DFT results

zincblende gallium arsenide, nearest-neighbor N_{As}–Ga_{As} pair, charge +1, spin 1/2, about C1 symmetry, nucleus: As with 4 Ga at 2.44 to 2.46 Å, 4.06 Å from the atom with the most spin
functional: HSE06
remark: rough, as it's sensitive to the k-mesh
⁷⁵As NQCC: 6.59 MHz
EFG asymmetry parameter η: 0.41